First-principles data

When hexagonal CuNiCa₂P₂ (P6̄m2) is calculated with r2SCAN, the Cu–P nearest-neighbor distance is 2.25 Å, the Ni–P nearest-neighbor distance is 2.25 Å and the Ca–Ni nearest-neighbor distance is 3.01 Å.

We ran r2SCAN on monoclinic Pd₄MgSb (C2/m) and found that its Mg–Pd nearest-neighbor distance is 2.74 Å and its Pd–Sb nearest-neighbor distance is 2.76 Å.